Calculations on Au₄Cd₃Sc₂ in P3̄m1 with HSE06 yield a formation enthalpy of -0.52 eV per atom.
With r²SCAN, we obtain for NiPdPt6Ge4 in Pm (remark: doubtful: it includes the strain energy of another functional's geometry) a formation enthalpy of -0.36 eV per atom.
With GGA-PBEsol, we obtain for MgMn₆Se₅Te₂ in R3m a formation enthalpy of -0.21 eV per atom.
Calculations on CuNi₂S₄V in P4̄2m with r²SCAN yield a formation enthalpy of -0.71 eV per atom.
With MS-B86bl, we obtain for LiO₆Pb₂Ru in R3 (remark: doubtful: it includes the strain energy of another functional's geometry) a formation enthalpy of -0.98 eV per atom.
Calculations on Sr₂GaTaO₆ (strontium gallium tantalate) in I4/m with GGA-PBEsol yield a formation enthalpy of -2.89 eV per atom.
Calculations on SnGe7 in P-4m2 with r²SCAN yield a formation enthalpy of 0.03 eV per atom.
With HSE06, we obtain for SrLiSb in P63/mmc a formation enthalpy of -1.08 eV per atom.
With GAM, we obtain for MoRu₂Ti₃ in P4/mmm a formation enthalpy of -0.46 eV per atom.
With rev-vdW-DF2, we obtain for S₆V₂W in C2/m a formation enthalpy of -0.93 eV per atom.
Calculations on NiPd₂RuSi₄ in Pm with r²SCAN+rVV10 (remark: doubtful: it includes the strain energy of another functional's geometry) yield a formation enthalpy of -0.55 eV per atom.
With GGA-PBEsol, we obtain for OPbTeZn in P6₃mc a formation enthalpy of -0.76 eV per atom.
Calculations on InLaNi₂ in Amm2 with RPA@r²SCAN yield a formation enthalpy of -0.30 eV per atom.
With GGA-PBEsol, we obtain for Gd₂O₃ (gadolinium oxide) in P4̄m2 a formation enthalpy of -3.37 eV per atom. Measurements on Gd2O3 (phase not stated) find a formation enthalpy of -1816 kJ/mol (from heat of combustion of Gd metal, per Gd atom).
With r²SCAN+rVV10, we obtain for WVSTe3 in P3m1 a formation enthalpy of -0.40 eV per atom.
Calculations on O₆Sr₂TaZr in Fm3̄m with GGA-PBEsol yield a formation enthalpy of -3.15 eV per atom.
Calculations on AlGaIn₂Sb₄ in R3m with r²SCAN yield a formation enthalpy of -0.22 eV per atom.
With HSE06, we obtain for SSeSnZn in P6₃mc a formation enthalpy of -0.49 eV per atom.
Calculations on HfSe₂ (hafnium diselenide) in R3̄m with RPA@r²SCAN yield a formation enthalpy of -1.48 eV per atom.
With PET-OMat-S (machine-learned potential), we obtain for AuGa₂LaPt₄ in R3̄m a formation enthalpy of -0.63 eV per atom.
Calculations on Fe₂MgPd₉ in I4/mmm (I4/mmm atomic arrangement with 67% mixed pairs) with MACE-MPA-0 (machine-learned potential) yield a formation enthalpy of -0.23 eV per atom.
With SOGGA11, we obtain for As₃CdIn₂PSn in Cc (remark: doubtful: it includes the strain energy of another functional's geometry) a formation enthalpy of -0.10 eV per atom.
With GGA-PBEsol, we obtain for CdNi₂Sc₃ in P4/mmm a formation enthalpy of -0.44 eV per atom.
Calculations on AgAl₅Ni₂ in Imm2 with BEEF-vdW yield a formation enthalpy of -0.19 eV per atom.
Calculations on SnY₂ in P4/nmm with PET-MAD-S 1.6 (machine-learned potential) yield a formation enthalpy of -0.72 eV per atom.
With LDA, we obtain for In5Zn in Pmma (remark: doubtful: it includes the strain energy of another functional's geometry) a formation enthalpy of 0.06 eV per atom.
Calculations on Hf5C4As in Immm with r²SCAN yield a formation enthalpy of -0.98 eV per atom.
With BEEF-vdW, we obtain for Hf4Pt3Au in Pm a formation enthalpy of -0.90 eV per atom.
With HSE06, we obtain for TlF in Pbcm (remark: doubtful: it includes the strain energy of another functional's geometry) a formation enthalpy of -1.74 eV per atom. In the lab, it shows a formation enthalpy of -324.7 kJ/mol, or -1.683 eV/atom (298 K).
Calculations on palmierite-type Ba₃Nb₂O₈ with HSE06 yield a formation enthalpy of -3.06 eV per atom.
Calculations on Sc₄SeTe₃ in Pm3̄m (Imma atomic arrangement with 50% mixed pairs) with MS-B86bl (remark: doubtful: it includes the strain energy of another functional's geometry) yield a formation enthalpy of -1.19 eV per atom.
With SCAN, we obtain for C5H12Se4 in I-4 (remark: doubtful: it includes the strain energy of another functional's geometry) a formation enthalpy of -0.05 eV per atom.